DFT results

According to rev-vdW-DF2, a nanosheet of GeSb2SeTe3 (Cm, no. 8) (1L nanosheet) (remark: doubtful) has an E_vac − E_CBM of 4.69 eV.